monoclinic AgAuO₂Sn (C2/c) was studied in DFT (r2SCAN) (remark: doubtful), where its harmonic average of the effective mass of holes over crystal directions equals 0.455 mₑ. tetragonal LiNaRb₂Te₂ (P-4m2) was studied in mTASK (remark: doubtful), where its harmonic average of the effective mass of holes over crystal directions equals 1.159 mₑ. monoclinic CdKLiS₂ (P2/c) was studied in DFT (PBEsol) (remark: doubtful), where its harmonic average of the effective mass of holes over crystal directions equals 0.793 mₑ. Within DFT (r2SCAN), orthorhombic O₃Sr (Aea2) is found to have a harmonic average of the effective mass of holes over crystal directions of 2.106 mₑ. InGaB3As5 (Cm) was studied in DFT (LDA) (remark: doubtful: the gap is so narrow that the bands may be inverted), where its harmonic average of the effective mass of holes over crystal directions equals 0.254 mₑ. Within DFT (PBEsol), orthorhombic GaMgOP (Pca2₁) is found to have a harmonic average of the effective mass of holes over crystal directions of 2.265 mₑ, a Hill shear modulus of 38.60 GPa, a Hill-averaged Young's modulus of 101.3 GPa, a ν_VRH of 0.313 and a longitudinal wave velocity of the polycrystalline aggregate of 6.200 km s⁻¹. monoclinic AlLaSe₂ (P2₁/m) was studied in DFT (LDA), where its harmonic average of the effective mass of holes over crystal directions equals 0.332 mₑ. Within r2SCAN+D3(BJ)-ATM, BeCa2O3 (Imm2) is found to have a harmonic average of the effective mass of holes over crystal directions of 5.176 mₑ.